initially bare W(100), after adsorbing 20.0 F per nm², reaction 1/2 F2(g) → F(surface), 0.80 nm² cell by rev-vdW-DF2//r²SCAN+rVV10 (remark: r2SCAN+rVV10 missed its lab check; a rebuilt layer, which a real surface needn't reach; r2SCAN+rVV10's magnetism here may be an artefact) → mean energy change of the reaction on going from zero to this coverage -3.82 eV, mean energy change of the reaction on going from 15.0 nm⁻² to this coverage -2.75 eV
non-crystalline InGaZnO4 formed by cooling at 3 kelvin per picosecond, O atom (bonded to 3 In and 1 Zn; 3.88 Å from the defect) at an O vacancy (charge +2; the missing O was bonded to 1 Ga and 2 Zn; nearest metals Zn at 2.2 Å, Ga at 2.7 Å, Zn at 2.8 Å, Zn at 3.0 Å and Ga at 3.5 Å) by LAK on r²SCAN geometries (remark: such values missed their lab check; a learned potential made the glass; includes a lasting rearrangement of the glass; the sign means little, as η is near 1) → ¹⁷O quadrupole coupling constant (C_Q) -1.58 MHz
tetragonal barium metatitanate (P4mm), substitutional Cd impurity at the Ba site, with the pure elements as reservoirs by rev-vdW-DF2 with HSE06 band edges (remark: the perfect host is probably unstable at 0 K; not checked against measurements) → ΔH_f (E_F = E_VBM + E_g/2) 5.31 eV, favoured charge state with the Fermi energy at the middle of the band gap 0.00 e
tantalum(IV) carbide (Fm-3m), substrate-free layer, 1.93 nm thick, parallel to the (111) plane, 15 atomic layers, both faces Ta-terminated, 300 K, current along [1-21] by r2SCAN meta-GGA (remark: not checked against measurements) → conductance per unit width in the ballistic limit (Fermi energy shifted by -0.2 eV) 13.1 G₀/nm, conductance per unit width in the ballistic limit (Fermi energy shifted by -0.1 eV) 13.8 G₀/nm, conductance per unit width in the ballistic limit (Fermi energy shifted by +0.1 eV) 11.6 G₀/nm, conductance per unit width in the ballistic limit (Fermi energy shifted by +0.2 eV) 12.1 G₀/nm
the reaction Ni(CH3CH(CH3)NC(CH3)NC(CH3)CH3)* → Ni* + CH3CH(CH3)NC(CH3)NC(CH3)CH3* on Al-terminated NiAl(100) by RPBE//rev-vdW-DF2 (remark: an earlier saddle may be higher) → activation energy from the adsorbed reactant 1.19 eV
(110)-stacked superlattice of MgO and ZnO, both in the sodium chloride structure, 2 and 1 cation planes in turn, stress-free, space group Immm, pseudocubic axes a ≤ b by r²SCAN+rVV10 (remark: this method missed its lab check) → a-axis soft-mode frequency 180 cm-1, soft-mode frequency (E ∥ b) 180 cm-1, frequency of the soft mode polarized along c 250 cm-1, soft-mode fraction of the ionic dielectric constant along a 0.14, ratio of the soft-mode dielectric strength to the ionic permittivity along b 0.14, relative contribution of the soft mode to the lattice dielectric constant along c 0.21
GeS2 glass, reaction S-S + HCl → S-Cl + H-S of one molecule with one S-S bond, lowest found in a search over such bonds by PBE0-D3(BJ) on r²SCAN+rVV10 geometries (remark: the same calculation in r2SCAN+rVV10 missed its lab check on reaction energies; a learned potential made the glass) → ΔE_r with respect to the isolated gas molecule and the empty glass host (exothermic if < 0) -0.34 eV
(101)-oriented α-cristobalite SiO2 with 4.9 single surface silanol groups per square nanometer, etch step (*O)ZrF3 + HCl(g) → *OH + ZrClF3(g) (HCl breaking the last Zr-O back bond; once the site has reacted with 2 HF; Zr in place of the reacting Si atom; the site also has a dative bond to *OH), 1.63 nm² cell by HSE06-D3(BJ)//r²SCAN+rVV10 (remark: not checked against measurements) → binding energy of the reactant to the surface (negative if bound) -0.29 eV, net energy change from isolated reactants to isolated products 1.10 eV, ΔE_rxn (separated reactants → separated products, best site found) 1.01 eV, reaction energy from separated reactants to adsorbed products -0.30 eV, desorption energy of the gas-phase product 1.40 eV
(0001) face of beta-Si3N4 bearing 6.0 OH and 6.0 NH species per square nanometre, C atom (in C12H33N4Zr; bonded to 3 H and C; C-C 1.51 Å) of reacted Zr(NEtMe)4 (turned into C12H33N4Zr (with H from the slab, on O)), coverage 0.67 per nm² by HSE06 ΔSCF on r²SCAN+rVV10 geometries (remark: its lab check passed, but had no case like this; the surface is metastable, as it has a lower form; other products may be lower) → C 1s core ionization energy (relative to the vacuum level of the surface with no adsorbate, calibrated using one experimental peak) 290.67 eV
copper (Fm-3m), pair of substitutional Ta and F atoms on the Cu sublattice, 108-site supercell, 2.01 Å apart, on lattice sites 2.53 Å apart, sharing 4 host neighbours by r2SCAN meta-GGA → minimum F-Cu distance 2.45 Å, distance of the fluorine atom from its nominal lattice position 0.37 Å
hydroxylated monoclinic HfO2(-111), with 2.3 terminal OH and 2.3 bridging OH per nm², C atom (bonded to 3 H and N; one of 2 alike) of intact adsorbed SiH3(NMe2), coverage 0.76 per nm² by PBEsol ΔSCF on r²SCAN+rVV10 geometries (remark: not checked against measurements) → core-level C 1s binding-energy shift (relative to C bonded to 3 H and N in gaseous SiH3(NMe2)) -1.68 eV
reaction Si2H6* → 2 SiH3* on Ni/Si-terminated NiSi(111) precovered with 1.9 dmap per nm², 1.54 nm² cell, dmap: 1-dimethylamino-2-propoxide by optB88-vdW//rev-vdW-DF2 (remark: the same calculation in rev-vdW-DF2 missed its lab check on clean surfaces' barriers; an adsorbed state may be short-lived; the layer has a lower arrangement that the search missed) → activation energy from the adsorbed reactant 0.55 eV
Sb on Ni's site in amorphous Ni50Ta50, mean over sites by RPBE on r²SCAN geometries (remark: not checked against measurements; a learned potential made the glass; some hops end in hardly any well; only 2 sites gave a value; sites were chosen for an easy hop of the host's atom) → jump barrier into an adjacent nickel vacancy 1.25 eV
MFM capacitor at 0 V (ferroelectric: Pca21 Hf0.5Zr0.5O2 (111), both electrodes: Rh (111)), 6 cation planes thick, ordered alloy, fcc Rh strained to fit the film, abrupt single-domain model, polarization counted from cubic fluorite, with 1/2 O removed and 1/2 N added for each outermost cation at its top interface, polarized away from the top interface by PBEsol with a finer k-mesh on r²SCAN+rVV10 geometries (remark: the same calculation in HSE06 missed its lab check) → electron barrier Φ_e at the interface with negative bound polarization charge 1.62 eV, Φ_n (P pointing toward the interface) 1.90 eV, hole Schottky barrier height with polarization pointing away from the interface 2.40 eV, Φ_p (P pointing toward the interface) 2.12 eV
ZrSiO4 (I41/amd), interstitial Mg by r2SCAN meta-GGA → Bader charge on Mg for defect charge state q = +2 1.73 e, Bader charge on Mg for defect charge state q = +1 1.73 e, Bader charge on Mg for defect charge state q = 0 1.74 e
monoclinic zirconium(IV) oxide, substitutional Ca impurity at the Zr site adjacent to an O monovacancy, charge +1, spin 1/2, on the O site with 3 Zr at a mean 2.09 Å, about C1 symmetry, nucleus: Zr with 7 O at 2.05 to 2.25 Å, 2.25 Å from the atom with the most spin by DD-PBE0 on HSE06 geometries (remark: this charge is never the stable one) → ⁹¹Zr nuclear quadrupole coupling constant (NQCC) -30.3 MHz, N↑ − N↓ in the atom's Voronoi cell -0.014 electrons
pristine Al(111), surface Al atom (bonded to 3 Al, and to O, C and W of the adsorbate; 0.9 Å above the adsorbate-free surface's top heavy atom) beside reacted W(CO)6 (split into C6O5W (on Al) and O (on Al)), coverage 0.91 per nm² by r²SCAN ΔSCF on r²SCAN+rVV10 geometries (remark: its lab check passed, but had no case like this; other products may be lower) → binding energy of the Al 2p3/2 photoemission line (zero at the Fermi level, calibrated using one measured line) 72.96 eV, aluminum 2p3/2 core-electron binding energy shift (ΔCEBE) from the same level in the substrate 0.31 eV, Al 2p3/2 BE shift from the substrate line (initial-state part only) -0.05 eV, final-state contribution to the Al 2p3/2 core-level shift relative to the substrate peak 0.36 eV
Si3N4 on the polar faces of Al0.25Ga0.75N, N dangling bond (backed by two Si and one Al) with Se in place of the N (charge +1; spin moment 1 μB; 1.4 Å into the amorphous Si3N4 from the interface at the metal face (0001) of Al0.25Ga0.75N; nearest its centre are Se at 0.0 Å, Si at 2.3 Å and Si at 2.3 Å) in a stack by PBEsol on HSE06 geometries (remark: atoms' shifts narrowly missed their lab check; one small model of the interface; its carriers may lie in a trap of the stack's own) → average initial-state Si 2p BE shift due to the defect for 2 atoms 2.3 Å from its center 0.23 eV, defect-induced Al 2p core-level binding-energy shift without final-state effects, for an individual atom 2.4 Å from the defect centre 0.15 eV, defect-induced initial-state N 1s binding-energy shift for one atom 2.9 Å from the defect center (lower-valued of 2 site types at that distance) 0.22 eV, initial-state N 1s core-level shift (CLS) in binding energy due to the defect for a single atom at 2.9 Å from its centre (higher in value of 2 inequivalent sites there) 1.38 eV, defect-induced N 1s core-level binding-energy shift without final-state effects, for an individual atom 3.0 Å from the defect centre 0.38 eV, defect-induced initial-state N 1s binding-energy shift for one atom 3.1 Å from the defect center (lower-valued of 2 site types at that distance) 0.28 eV
HCHO* → CH2* + O* on Ir(111) at an hfac precoverage of 1.9 nm⁻², 1.61 nm² cell, hfac: hexafluoroacetylacetonate by harmonic transition-state theory on r²SCAN+rVV10//rev-vdW-DF2 (remark: the same calculation in rev-vdW-DF2 missed its lab check on clean surfaces' barriers) → log10 k_fwd (s⁻¹) at 200 °C 1.3, log10 k_fwd (s⁻¹) at 300 °C 3.4, log10 k_fwd (s⁻¹) at 400 °C 4.9, log10(k_rev/s⁻¹) at 300 °C, per site at unit coverages 1.7
CH2C(C)O adsorbed on Al/Ru-terminated RuAl(110) by r²SCAN+rVV10//rev-vdW-DF2 (remark: the same calculation in rev-vdW-DF2 missed its lab check; the slab's lower magnetic state isn't used) → E_form (ref. CH4(g), H2O(g), H2(g)) 3.56 eV
bare Mo(110) surface, band of the Ti-Cl stretch of Cl bonded to Mo and Ti (one mode per cell) at the reacting site before the step TiCl2* → TiCl* + Cl* (earlier: TiCl4 dissociates at its bond to Cl, then the fragment gives Cl to the face), 1.1 nm² cell by GGA-PBEsol → bond length averaged over the stretching bonds 2.306 Å
the reaction SiClF* → SiF* + Cl* on Co/Si-terminated CoSi2(110) by r²SCAN+rVV10//rev-vdW-DF2 (remark: not checked against measurements) → reaction energy with each species adsorbed separately -0.60 eV
initially bare Ru(10-10), after adsorbing 1.1 N per nm², reaction N(g) → N(surface), 0.92 nm² cell by r²SCAN+rVV10 (remark: this method missed its lab check; r2SCAN+rVV10's magnetism here may be an artefact) → mean energy change of the reaction on going from zero to this coverage -5.56 eV
SiHI2 adsorbed on Si-terminated PtSi(011) (axes b < a < c) precovered with 15.8 Si per nm², 1.58 nm² cell by rev-vdW-DF2 (remark: this method missed its lab check on clean surfaces; the surface itself rearranges; the search may have missed a lower arrangement of the layer) → E_form (ref. HI(g), SiH4(g), H2(g)) -2.58 eV, change in adsorbate binding energy from the clean surface (positive = weakened, negative = strengthened) 0.06 eV
a-In–Ga–Zn–O with cation ratio In:Ga:Zn = 2:1:3, Zn atom (with a share of the trapped electrons; neighbours O at 1.89, 1.94 and 2.10 Å; nearest metal Zn at 2.44 Å; 2.51 Å from the defect) at interstitial H (charge -1; as a hydroxyl; nearest metals Zn at 2.5 Å, Ga at 2.7 Å, Zn at 2.7 Å, In at 2.9 Å and In at 2.9 Å) by LAK on r²SCAN geometries (remark: such values missed their lab check; a learned potential made the glass; it may ionize in a larger cell; metals trap two of the electrons, and in HSE06 such forms are almost never as stable as charge +1; includes a lasting rearrangement of the glass) → ⁶⁷Zn quadrupolar coupling constant C_Q 22.3 MHz, asymmetry parameter of the nuclear quadrupole interaction 0.43
extra oxygen atom in an interstitial position near the SiO2/SiC(11-20) boundary (4H polytype), 1.4 Å into the 4H-SiC from interface 1, bonded to 2 Si at charge +2, bonded to 3 Si at charge -2 by r2SCAN meta-GGA (remark: one site in one model; shallow levels aren't counted; includes a wider rearrangement of the stack; its rebonding leaves an atom further out short of a bond; the defect moves or rebonds away from this site) → most stable defect charge state at the valence-band edge of 4H-SiC 1 e, q(E_F = E_C), 4H-SiC 0.00 e
In2O3 in the amorphous phase, O atom (neighbours In at 2.06 Å (which has 5 O), In at 2.08 Å (5 O), In at 2.08 Å (5 O); 2.52 Å from the defect) at an O vacancy (charge +2; the missing O was bonded to 4 In; nearest metals In at 2.4 Å, In at 2.4 Å, In at 2.4 Å, In at 2.5 Å and In at 3.1 Å) by r2SCAN meta-GGA (remark: such values missed their lab check; a learned potential made the glass) → ¹⁷O quadrupole coupling constant (C_Q) 4.04 MHz, asymmetry parameter of the nuclear quadrupole interaction 0.47
2H-moly disulfide (P63/mmc), substitutional C impurity at the S site adjacent to a substitutional Se impurity at the S site, 2H polytype, at the measured lattice, charge 0, atom: Se with 3 Mo at 2.55 Å, 1 C at 2.63 Å and 6 S at 3.22 Å, part of the defect by r²SCAN ΔSCF (remark: such values missed their lab check, which had only other elements) → Se 3d core-level shift with respect to Se_S in the 0 charge state -0.02 eV, initial-state contribution to the Se 3d core-level shift relative to substitutional Se on the S site in charge state 0 0.12 eV, final-state contribution to the Se 3d core-level shift relative to Se on the S site in charge state 0 -0.14 eV
overall reaction Rh(CH2CHCH2)(CO)2 (g) + 3 HCOOH (g) → Rh (s) + 8 CO (g) + 11/2 H2 (g) by RPBE//rev-vdW-DF2 (remark: this method missed its lab check, putting depositions too far uphill) → electronic reaction energy ΔE_r 7.62 eV, Δ_rG at 200 °C, p_i = 1 bar for every gas 0.05 eV, Δ_rG at 300 °C, p_i = 1 bar for every gas -1.22 eV, Δ_rG at 400 °C, p_i = 1 bar for every gas -2.50 eV
zinc-blende InP (F-43m), Be on In's site next to N on P's site, charge +2, Cs symmetry, further mode above the host's phonon bands: the 2nd highest of 4, largest on a P with 4 In as neighbours by r2SCAN meta-GGA → harmonic vibrational wavenumber 357 cm-1
zinc-blende SiGe, substitutional Sn impurity at the Ge site adjacent to H in an interstitial position, an ordered alloy, charge 0, spin 1/2, about C3v symmetry, nucleus: H with 1 Si at 1.56 Å, part of the defect, 4.41 Å from the atom with the most spin by PBEsol on HSE06 geometries (remark: this charge is never the stable one; sensitive to the k-mesh; rough, as it's sensitive to the k-mesh) → ¹H isotropic hyperfine coupling constant 35.2 MHz, ¹H dipolar hyperfine coupling T (A∥ = a_iso + 2T) 0.09 MHz
cyclo[CH2CH2CH2CHCH2CH2CHCH]* → cod* + H* on Pt(111), cod: 1,5-cyclooctadiene by harmonic transition-state theory on r²SCAN+rVV10//rev-vdW-DF2 (remark: the same calculation in rev-vdW-DF2 missed its lab check on barriers) → log10 k_fwd (s⁻¹) at 200 °C 5.4, log10 k_fwd (s⁻¹) at 300 °C 6.9, log10 k_fwd (s⁻¹) at 400 °C 7.9, log10(k_rev/s⁻¹) at 300 °C, per site at unit coverages 4.6